Computed values

r²SCAN ΔSCF on r²SCAN+rVV10 geometries run on hydroxylated monoclinic HfO2(-111), with 2.3 terminal OH and 2.3 bridging OH per nm², Cl atom (in Cl3Ge; bonded to Ge) of reacted GeCl4 (split into Cl3Ge (on Hf and O) and Cl (on Hf)), coverage 0.76 per nm² (remark: its lab check passed, but had no case like this; other products may be lower) finished: binding energy E_b of the chlorine 2p3/2 level with respect to the vacuum level of the surface without adsorbates (calibrated to one measured line) = 203.66 eV
r²SCAN+rVV10//rev-vdW-DF2 run on atomic H adsorbed on Si-terminated NbSi2(10-12) precovered with 3.9 N(CH3)2 per nm², 1.53 nm² cell (remark: the same calculation in rev-vdW-DF2 missed its lab check on clean surfaces) finished: formation energy with H2(g) as the reference state = -0.51 eV, change in adsorption energy relative to the clean surface (positive = weaker binding) = 0.03 eV
HISS run on O vacancy decorated with 2 H atoms in the interfacial region of Al2O3 on GaN(0001), 0.8 Å into amorphous Al2O3 from interface 1 (Ga face, (0001), of GaN) (remark: one site in one model; a lower structure may be missing; not checked against measurements) finished: total detachment energy of 2 H to free atoms at unchanged charge state +2 = 5.24 eV, energy to remove 2 H atoms to the free-atom limit, Fermi level at the GaN midgap = 5.24 eV
r²SCAN+rVV10 with PBEsol's Born charges and ε∞ run on a (001) superlattice of perovskite SrTiO3 and SrZrO3, 2 and 2 cation planes in turn, stress-free, space group Pmc21, pseudocubic axes a ≤ b, single domain at 0 K and fixed strain (remark: this method missed its lab check; the cell is polar, so this may be a frozen ferroelectric's response; omits the quantum motion that keeps real SrTiO3 non-polar) finished: out-of-plane dielectric constant between fields of ±1 MV/cm = 49.4, ΔP_⊥ at an out-of-plane field of 1 MV/cm = 4.29 μC cm⁻², energy storage density (ESD) for a cross-plane field of 1 MV/cm = 2.13 J/cm³
PBEsol ΔSCF on r²SCAN+rVV10 geometries run on (101) surface of α-cristobalite SiO2 with NH2 at a coverage of 4.9 nm⁻², C atom (in C4H10AlO; bonded to 3 H and C; one of 2 alike) of the adsorbed product of the step N-H* + AlMe2(OiPr) → N-AlMe(OiPr)* + CH4, at a coverage of 0.61/nm² (remark: its lab check passed, but had no case like this; one of several forms of this termination; the surface is metastable, as it has a lower form; the product may have lower forms) finished: binding energy E_b of the carbon 1s level with respect to the vacuum level of the surface without adsorbates (calibrated to one measured line) = 288.64 eV
ωB97M-V/SMD//B3LYP-D4 run on aqueous cleavage of the Ge-O bond in Ge(GeH3)3-OGeH3 (cluster model of germanium's native oxide) by HCl, 3 additional explicit water molecules, 1 M preassociated etchant, associative pathway (remark: this method missed its lab check) finished: electronic energy of the reactant complex relative to the isolated reactants = -51.7 kJ mol⁻¹, electronic energy of the adduct intermediate relative to the separated reactants = -70.1 kJ mol⁻¹, electronic energy of the post-reactive complex measured from the reactants at infinite separation = -73.5 kJ mol⁻¹
r²SCAN+rVV10 run on ZnEt2 adsorbed on GaAs(110), with one OH on each top Ga and one H on each top As, molecular adsorption, coverage 0.74 nm⁻² (remark: the surface is metastable, as it has a lower form) finished: shortest bond from adsorbate Zn to surface O = 2.20 angstrom, largest Zn-C bond length change upon adsorption = 0.037 angstrom
r²SCAN+rVV10 run on non-crystalline SiC hydrogenated to 42 at.% H (cell formula Si40C44H60), reaction Si-Si + HBr → Si-Br + H-Si of one molecule with one Si-Si bond, at one 2.39 Å bond picked for a low transition state, for a low product and as typical, with the attacked Si bonded to 2 C and 2 Si, and the leaving Si to 1 H, 2 C and 1 Si at angles of 98°, 116° and 116° to the bond, with the molecule beside it, before it reacts (remark: the glass is a bond-switching model) finished: separation between the attacked Si and the departing Si = 2.38 angstrom, distance from the molecule-derived Br to the attacked Si site = 4.91 angstrom, separation between the incoming molecule's Br and the transferred H = 1.48 angstrom, distance between the leaving Si and the transferred H = 6.24 angstrom
binary-encounter-Bethe (BEB) theory on G0W0 levels//ωB97X-D3(BJ) run on gaseous OsOCl4, name: tetrachlorooxoosmium (remark: not checked against measurements) finished: k_ion (Maxwellian electrons, k_BT = 2 eV) = 3.6e-16 m³/s, k_ion (Maxwellian electrons, k_BT = 3 eV) = 3.5e-15 m³/s, k_ion (Maxwellian electrons, k_BT = 5 eV) = 2.5e-14 m³/s, k_ion (Maxwellian electrons, k_BT = 10 eV) = 1.4e-13 m³/s
r²SCAN with semicore states run on melt-quenched amorphous InGaZnO4 (quench rate 3 K/ps), O atom (bonded to 1 Ga and 3 Zn at 1.82 to 2.11 Å), pristine structure from quench run 6 (remark: such values missed their lab check; a learned potential made the glass; the sign means little, as η is near 1) finished: NQCC C_Q for ¹⁷O = -2.43 MHz
HSE run on arsenic triselenide (C2/m), iodine-for-selenium substitution (ISe), 4i site, CN = 3 (As), d_avg = 2.58 Å, each μ equal to that of the pure element (remark: not checked against measurements) finished: formation energy ΔE_f with the Fermi level at the center of the bandgap = 0.21 eV, equilibrium charge state for a mid-gap Fermi level = 1 e, defect formation energy at the valence band maximum (q = +1) = -0.30 eV, defect formation energy at the valence band maximum (q = -1) = 1.25 eV
LAK on r²SCAN geometries run on amorphous In-Ga-Zn oxide (In:Ga:Zn = 1:2:1), O atom (bonded to 3 In and 1 Ga; 3.51 Å from the defect) at an O vacancy with one H 3.5 Å away (charge -1; as H on metal; the missing O was bonded to 1 In and 2 Ga; the metals nearest to the vacant site are In at 1.5 Å, Ga at 1.7 Å, In at 2.6 Å, Ga at 2.9 Å and Ga at 3.2 Å) (remark: such values missed their lab check; a learned potential made the glass; metals trap two of the electrons, and in HSE06 such forms are almost never as stable as charge +1) finished: NQCC C_Q for ¹⁷O = -2.70 MHz
rev-vdW-DF2 run on sublimation Cu2(C6H6F9O3P)4(O2CCF3)2(s) → Cu2(C6H6F9O3P)4(O2CCF3)2(g) (C6H6F9O3P has SMILES FC(F)(F)COP(OCC(F)(F)F)OCC(F)(F)F), type: molecular crystal, space group: P21/c, Z (primitive): 2, model: ordered (actual crystal disordered) (remark: this method missed its lab check on differences between like compounds) finished: zero-point energy difference (gas − solid) = -6.8 kJ mol⁻¹
HISS run on Si vacancy with 3 N in place of 3 C beside it near the interface of SiO2 on the polar faces of 4H-SiC, 3.2 Å into the 4H-SiC from its (0001) silicon-face interface with SiO2 (interface 1) (remark: one site in one model; the defect moves or rebonds away from this site; not checked against measurements) finished: passivation reaction energy (negative if exothermic) exchanging atoms with N2 molecules and graphite (Fermi level at mid-gap of 4H-SiC) = -9.58 eV
r²SCAN+rVV10 run on bare CoSi2(111) slab whose topmost trilayer is Si–Co–Si, C atom (bonded to 3 H and N; C-N 1.49 Å; one of 5 alike) of intact adsorbed Al(NMe2)3, at a coverage of 0.91/nm² finished: C–H bond length = 1.09 angstrom, height above the topmost non-hydrogen atom of the adsorbate-free surface = 2.6 angstrom
PBEsol ΔSCF on r²SCAN+rVV10 geometries run on clean TiN(100), surface Ti atom (bonded to 5 N, and to N of the adsorbate; level with the adsorbate-free surface's top heavy atom; one of 2 alike) beside the adsorbed product of the step Zr(NMe2)4 → Zr(NMe2)3* + NMe2*, at a coverage of 0.86/nm² (remark: its lab check passed, but had no case like this; the program warned about the relaxation's electronic state; its calibration, in a metal, may not carry over; the product may have lower forms) finished: BE(Ti 2p3/2) relative to the Fermi edge with single-line experimental calibration = 454.72 eV